DFT results

compound	space group	case	method	remark	result
titanium nitride	Fm-3m	interstitial F (Fᵢ), most stable site, F next to 4 Ti and 4 N, F taken from HF with release of H2	PBEsol on rescaled r²SCAN geometries	not checked against measurements	E_sol (no ZPE) 5.55 eV; dissolution energy with r2SCAN zero-point correction 5.54 eV
Cl on O's site in amorphous In-Ga-Zn oxide (In:Ga:Zn = 1:1:2)	-	-	DD-PBE0	a learned potential made the glass; not checked against measurements; the sites that gave a value needn't be typical	standard deviation across sites of the reaction energy ΔE for V_O (q = 0) + ½Cl₂ → filled vacancy (q = +1) at E_F = E_CBM 0.25 eV
amorphous SiO2 with 4.1 OH per nm²	-	reaction O-H* + (O)2WCl3* → (O)3WCl2* + HCl (later ligand exchange; following O-H* + WCl5 → O-WCl4* + HCl and then O-H* + O-WCl4* → (O)2WCl3* + HCl; the grafted W is bonded to two O of the surface), 1.45 nm² cell	HSE06-D3(BJ)//r²SCAN+rVV10 with a ωB97M-V cluster correction	r2SCAN+rVV10 missed its lab check on barriers; may be largely strain; one patch of a glass that a learned potential made	activation energy 1.34 eV; backward barrier from the adsorbed products 0.57 eV
SiO2 on Si(001) (model 3)	-	Si atom (bonded to 1 F at 1.59 Å, 2 O at 1.62 to 1.63 Å and 1 Si at 2.28 Å; bonded to the added F; 0.4 Å into the amorphous SiO2 from the interface) at a regular Si-Si bond with added 2 F (charge 0; 0.6 Å into the Si from the interface) in a stack	PBEsol ΔSCF on HSE06 geometries	atoms' shifts narrowly missed their lab check; one small model of the interface; atoms move off their sites; the frozen core made Si's shifts 12% too large in test molecules; includes this model's interface dipole	Si 2p binding energy minus its mean over interior atoms of the silicon without the defect 2.63 eV; initial-state Si 2p CLS vs. the mean line of the defect-free Si interior 1.29 eV; core-hole relaxation contribution to the Si 2p photoelectron binding-energy shift, with zero at the mean line inside the defect-free silicon 1.34 eV
the gas-phase reaction In(OSiMe3)3 → In(OSiMe3)2 + OSiMe3	-	-	r²SCAN-D4//PBE0-D3(BJ)	not checked against measurements	bond dissociation enthalpy (BDE) at 298 K 343.3 kJ mol⁻¹
Ni(CH₂CHCH₂)/NiAl(110) adsorption system (Al/Ni-terminated, 12.8 Al/nm² preadsorbed)	-	0.94 nm² cell	optB88-vdW//rev-vdW-DF2	the same calculation in rev-vdW-DF2 missed its lab check on clean surfaces	formation energy relative to Ni(s), CH₄(g) and H₂(g) 1.57 eV
wurtzite gallium nitride	P6₃mc	interstitial W (Wᵢ), net spin 1 μB at charge +3 and 2 μB at charge +2, in a metastable form at charge +2	HISS	-	ΔQ (+3/+2) 4.68 amu^½ Å; maximum displacement of any atom between the q = +3 and q = +2 geometries 0.28 Å
HCOOH* → HCOO* + H* on Ir(111) already carrying 11.6 × 10¹⁴ F adatoms/cm²	-	1.03 nm² cell	r²SCAN+rVV10//rev-vdW-DF2	the same calculation in rev-vdW-DF2 missed its lab check on clean surfaces' barriers; the barrier may be too high, as the path starts above the reactants' lowest state; any barrier to entering the layer is left out	transition-state energy referenced to the vapor-phase reactant -1.02 eV